Calculated properties

Rb3Np(PO4)2 (P-3m1) / r2SCAN+U / nearest-neighbour P–O distance 1.51 angstrom / nearest-neighbour Np–O distance 2.37 angstrom / nearest-neighbour Rb–O distance 2.70 angstrom
monoclinic K2NaUCl6 (No. 14) / r2SCAN+U / nearest-neighbour U–Cl distance 2.76 angstrom / nearest-neighbour Na–Cl distance 2.80 angstrom / nearest-neighbour K–Cl distance 3.14 angstrom
tetragonal TiNi6Al (No. 123) / r2SCAN / nearest-neighbour Ni–Al distance 2.49 angstrom / Ni–Ni nearest-neighbor distance 2.49 angstrom / nearest-neighbour Ti–Ni distance 2.52 angstrom
monoclinic Cs2Sc2HfS6 (No. 12) / r2SCAN+rVV10 / nearest-neighbour Hf–S distance 2.55 angstrom / nearest-neighbour Sc–S distance 2.59 angstrom / nearest-neighbour Cs–S distance 3.42 angstrom
La3Mg2Pt2AuIn (Amm2) / r2SCAN / nearest-neighbour Mg–Au distance 2.77 angstrom / nearest-neighbour Au–In distance 2.89 angstrom / nearest-neighbour Mg–Pt distance 2.97 angstrom / nearest-neighbour La–Pt distance 3.11 angstrom
Sr3Ni2Ir7 (R-3m) / r2SCAN / nearest-neighbour Ni–Ir distance 2.50 angstrom / Ir–Ir nearest-neighbor distance 2.66 angstrom / nearest-neighbour Sr–Ni distance 3.09 angstrom / nearest-neighbour Sr–Ir distance 3.14 angstrom
Ba5SrIn6 (Immm) / r2SCAN / In–In nearest-neighbor distance 3.45 angstrom / nearest-neighbour Sr–In distance 3.46 angstrom / nearest-neighbour Ba–In distance 3.57 angstrom
orthorhombic VPd4Pt3 (No. 71) / r2SCAN / Pt–Pt nearest-neighbor distance 2.69 angstrom / nearest-neighbour V–Pd distance 2.71 angstrom / nearest-neighbour V–Pt distance 2.71 angstrom / Pd–Pd nearest-neighbor distance 2.76 angstrom
tetragonal Ti2Ni9Pd (No. 123) / r2SCAN / nearest-neighbour Ti–Ni distance 2.49 angstrom / Ni–Ni nearest-neighbor distance 2.51 angstrom / nearest-neighbour Ni–Pd distance 2.53 angstrom
monoclinic Fe4OF7 (No. 4) / r2SCAN+U / nearest-neighbour Fe–O distance 1.81 angstrom / nearest-neighbour Fe–F distance 1.97 angstrom
hexagonal BaAlSi (No. 187) / r2SCAN / nearest-neighbour Al–Si distance 2.49 angstrom / nearest-neighbour Ba–Al distance 3.59 angstrom
monoclinic La4N2Se2S (No. 12) / r2SCAN / nearest-neighbour La–N distance 2.20 angstrom / nearest-neighbour La–S distance 2.91 angstrom / nearest-neighbour La–Se distance 3.22 angstrom
tetragonal TiRuRh6 (No. 123) / r2SCAN / Rh–Rh nearest-neighbor distance 2.67 angstrom / nearest-neighbour Ru–Rh distance 2.69 angstrom / nearest-neighbour Ti–Rh distance 2.69 angstrom
monoclinic Sc8Cu2Ga (No. 12) / r2SCAN / Cu–Cu nearest-neighbor distance 2.67 angstrom / nearest-neighbour Sc–Cu distance 2.70 angstrom / nearest-neighbour Sc–Ga distance 2.85 angstrom
rhombohedral BaMgAgAu (No. 160) / r2SCAN / nearest-neighbour Mg–Au distance 2.79 angstrom / nearest-neighbour Mg–Ag distance 2.82 angstrom / nearest-neighbour Ba–Ag distance 3.36 angstrom
tetragonal NbV2In (No. 123) / r2SCAN / nearest-neighbour Nb–V distance 2.72 angstrom / nearest-neighbour V–In distance 2.92 angstrom
monoclinic Mn2Pd2Au3 (No. 12) / r2SCAN / nearest-neighbour Mn–Pd distance 2.72 angstrom / Au–Au nearest-neighbor distance 2.79 angstrom / nearest-neighbour Mn–Au distance 2.81 angstrom
TlTiO(PO4) (Pnna) / r2SCAN / nearest-neighbour P–O distance 1.53 angstrom / nearest-neighbour Ti–O distance 1.81 angstrom / nearest-neighbour Tl–O distance 2.64 angstrom
monoclinic La6Ag2O (No. 14) / r2SCAN / nearest-neighbour La–O distance 2.53 angstrom / nearest-neighbour La–Ag distance 3.11 angstrom
monoclinic LiV5Cl12 (No. 12) / r2SCAN+U+rVV10 / nearest-neighbour V–Cl distance 2.43 angstrom / nearest-neighbour Li–Cl distance 2.52 angstrom
tetragonal Sc2IrPd (No. 123) / r2SCAN / nearest-neighbour Sc–Ir distance 2.79 angstrom / nearest-neighbour Sc–Pd distance 2.85 angstrom
Sr2Zn3AlSi4 (P-4m2) / r2SCAN / nearest-neighbour Zn–Si distance 2.47 angstrom / nearest-neighbour Al–Si distance 2.57 angstrom / nearest-neighbour Sr–Zn distance 3.28 angstrom
orthorhombic KGdCdTe3 (No. 63) / r2SCAN+rVV10 / nearest-neighbour Cd–Te distance 2.79 angstrom / nearest-neighbour Gd–Te distance 3.13 angstrom / nearest-neighbour K–Te distance 3.54 angstrom
ScHfZn3 (Cmcm) / r2SCAN / Zn–Zn nearest-neighbor distance 2.45 angstrom / nearest-neighbour Hf–Zn distance 2.86 angstrom / nearest-neighbour Sc–Zn distance 2.91 angstrom
orthorhombic La2Ni3Al5 (No. 36) / r2SCAN / nearest-neighbour Ni–Al distance 2.42 angstrom / nearest-neighbour La–Ni distance 2.60 angstrom
RbNbOI4 (C2) / r2SCAN+rVV10 / nearest-neighbour Nb–O distance 1.75 angstrom / nearest-neighbour Nb–I distance 2.78 angstrom / nearest-neighbour Rb–I distance 3.61 angstrom
paraelectric antimony sulphoiodide (No. 62) / r2SCAN+rVV10 / nearest-neighbour Sb–S distance 2.48 angstrom / nearest-neighbour Sb–I distance 3.11 angstrom
C15 GdAl2 / r2SCAN / Al–Al nearest-neighbor distance 2.79 angstrom / nearest-neighbour Gd–Al distance 3.27 angstrom
orthorhombic ZnPt(NH3)4(C2O4)2·4H2O (No. 71) / r2SCAN+rVV10 / nearest-neighbour H–O distance 0.98 angstrom / nearest-neighbour N–H distance 1.02 angstrom / nearest-neighbour C–O distance 1.24 angstrom / nearest-neighbour Zn–O distance 2.02 angstrom / nearest-neighbour N–Pt distance 2.05 angstrom
hexagonal Mg4RhPdGe2 (No. 187) / r2SCAN / nearest-neighbour Pd–Ge distance 2.50 angstrom / nearest-neighbour Rh–Ge distance 2.50 angstrom / Mg–Mg nearest-neighbor distance 2.81 angstrom / nearest-neighbour Mg–Rh distance 2.86 angstrom
trigonal Eu2Zn2O2SeS (No. 156) / r2SCAN / nearest-neighbour Zn–O distance 1.90 angstrom / nearest-neighbour Eu–O distance 2.38 angstrom / nearest-neighbour Zn–S distance 2.40 angstrom / nearest-neighbour Zn–Se distance 2.47 angstrom
tetragonal Y2Au4Zn3In (No. 115) / r2SCAN / nearest-neighbour Au–Zn distance 2.47 angstrom / nearest-neighbour Au–In distance 2.74 angstrom / nearest-neighbour Y–Au distance 3.18 angstrom